tetragonal BaGa (space group I4/mmm) by PBEsol -> DOS near E_F (about ±0.4 eV) 0.713 states/eV per atom
monoclinic CoNi4Cu3 (space group P2/m), neutral Ni on the Co site (Ni_Co), periodic cell with 32 atoms by HSE06 -> DOS near E_F (about ±0.4 eV) 0.257 states/eV per atom, spin polarization near the Fermi level -20.09 %, net magnetic moment of the simulation cell (spin only) 20.04 μB, largest local magnetic moment (spin contribution) 2.160 μB
trigonal Pt2S2SeTe (space group P3m1), As at the Te position (As_Te) (site 2 of 2), 1 in every 6 substituted by r²SCAN+rVV10 -> substitution energy -0.11 eV
tetragonal AgCu (space group P4/mmm), (110) facet, thickness t = 6.1 Å by r²SCAN+D4 -> γ_surf 1.50 J/m2
TiRu2Ni3Al4, (110) slab, thickness ≈ 8 Å, Pt substituted for the outermost Al by MS-PBEl -> DOS near E_F (about ±0.2 eV) 0.755 states/eV per atom
monoclinic ordered AlP0.8Sb0.2 (space group C2/m) by r²SCAN-L -> DOS near E_F (about ±0.4 eV) 0.232 states/eV per atom
monoclinic Pb5CdSe6 (space group C2/m) by MACE-MPA-0 (machine-learned potential) -> shear modulus (VRH average) 19.45 GPa, Young's modulus E in the Hill approximation 50.70 GPa, Hill-averaged Poisson ratio 0.303, aggregate compressional wave velocity V_P 2.987 km s⁻¹, transverse wave speed c_T in a polycrystalline solid 1.587 km s⁻¹, Θ_D (elastic) 171.7 K
tetragonal Ta2Mo (space group P4/nmm) by PBEsol -> DOS near E_F (about ±0.4 eV) 0.915 states/eV per atom
RuCo8S8 (space group I4/mmm), Se substituting for S (4-fold site), 1 in 16 by PBEsol -> DOS near E_F (about ±0.4 eV) 0.567 states/eV per atom
Sc3Sb2S (space group P-3m1), (11-20) surface, 7.8 Å film by HISS -> computed band gap 0.00 eV
orthorhombic Nb5Fe (space group Cmmm) by MEAM (force field) -> compression modulus 174 GPa
TaFeGe (space group P63mc), (11-20) surface, 8.1 Å film by PBEsol (remark: doubtful) -> γ_surf 2.38 J/m2
Mg4AuSn (space group R-3m), Mn substituting for Mg (10-fold site), 1 in 16 by HSE06 -> DOS near E_F (about ±0.4 eV) 0.329 states/eV per atom, spin polarization near the Fermi level -3.49 %, largest local magnetic moment (spin contribution) 4.631 μB
monoclinic MnPSe4 (space group C2/m), atomically thin sheet, layer number N = 1 by PBEsol -> net spin moment 0.37 Bohr magnetons per atom
tetragonal CaSc2Pt3 (space group P4/mmm), Sr at the Ca position (Sr_Ca), 1 in every 4 substituted by SCAN+rVV10 -> DOS near E_F (about ±0.4 eV) 0.476 states/eV per atom
hexagonal V2W (space group P6_3/mmc), (10-10) facet, thickness t = 12.7 Å by OFR2 -> DOS near E_F (about ±0.2 eV) 0.900 states/eV per atom